| Compound | Symmetry | System | Theory | Result |
|---|---|---|---|---|
| Na$_{2}$PtH$_{4}$ | I4/mmm | - | DFT (r2SCAN) | F$_{vib}$(50 K) 129 meV/atom; F$_{vib}$(100 K) 126 meV/atom; F$_{vib}$(200 K) 115 meV/atom; F$_{vib}$(298 K) 98 meV/atom; F$_{vib}$(600 K) 18 meV/atom; F$_{vib}$(1000 K) -134 meV/atom |
| CuMg$_{5}$O$_{6}$ | C2/m | absolute temperature 300 K | DFT (r2SCAN) | phonon frequency below which 50% of the heat is carried 95 cm⁻¹; phonon frequency below which 90% of the heat is carried 327 cm⁻¹ |
| CdAlSbTe | R3m | positive charge carriers (holes) | HSE06 + spin-orbit coupling | (PF/τ)_max (300 K) 4.9 ×10¹⁰ W/(m K² s); (PF/τ)_max (600 K) 16 ×10¹⁰ W/(m K² s); (PF/τ)_max (900 K) 29 ×10¹⁰ W/(m K² s) |
| Ba2YWO6 | C2/m | - | r²SCAN+U and HSE06 | static k value 30 |